Calculated properties

At the r2SCAN level, Yb6IrO12 in R-3 shows an abs(m_spin) on Yb (SOC) of 0.86 Bohr magnetons, an abs(m_spin) on Ir (SOC) of 1.08 Bohr magnetons, an abs(m_spin) on O (SOC) of 0.13 Bohr magnetons and a total spin mag. moment incl. SO coupling of 8.34 μB per formula unit.
According to r2SCAN, La3Pt4Sn4 in Immm has a bulk modulus B0 of 106 GPa.
According to r2SCAN, Ni4Al3Ge in R3 has a germanium 4p occupation number per atom of 3.0 and a barycentre of the filled part of the Ge 4p band referenced to the Fermi energy of -5.09 eV.
At the r2SCAN level, FeSbSe in P2_1/c shows an iron 3d occupation number per atom of 7.1, a mean energy of the filled iron 3d states measured from the valence band edge of -1.27 eV, an antimony 5s occupation number per atom of 1.7, a mean energy of the filled antimony 5s states measured from the valence band edge of -9.08 eV, an antimony 5p occupation number per atom of 3.2 and a mean energy of the filled antimony 5p states measured from the valence band edge of -3.13 eV.
At the r²SCAN+U level, MgMnFeO4 in P4_122 shows an ab-plane hole mass of 4.2 m_e and a hole effective mass along the c axis of 3.1 m_e.
According to r2SCAN, La4MgRu in F-43m has a perceptual lightness L* of 83, an a* of 1, a CIELAB b* (+ yellow, − blue) of 4 and a C* of 4.
At the r2SCAN level, Sr6Ag2Ga in Fmmm shows an average QTAIM charge of Sr of 1.00 e, an average QTAIM charge of Ag of -1.93 e and an average QTAIM charge of Ga of -2.12 e.
At the r²SCAN + spin-orbit coupling level, In2SnS5 in P1 shows a valence-band spin splitting Δv of 5 meV, a k-linear spin-splitting coefficient of the valence band of 0.05 eV Å and a spin splitting ΔCB of 0.00 meV.
According to r2SCAN, Rb2BaP2O6 in C2/m has an atomic volume of 18.0 Å³/atom.
According to r²SCAN+rVV10, Ba3GeP4 in Pnma has a conduction-band effective mass of 0.60 m_e.
According to r²SCAN shifted to the HSE06 gap, ordered NaTa0.5Nb0.5Se2 in P-6m2 has a refractive index extrapolated to infinite wavelength of 3.34, a high-frequency dielectric constant of 11.2, a refractive index at a wavelength of 589 nm of 3.89, a long-wavelength Δn of 0.795, a Δn(589 nm) of 1.561 and a photon energy at which the direct absorption coefficient reaches 1 μm⁻¹ of 1.54 eV.
At the r²SCAN+U level, AcMnO4 in I41/amd shows a conduction-band effective mass of 4.60 m_e.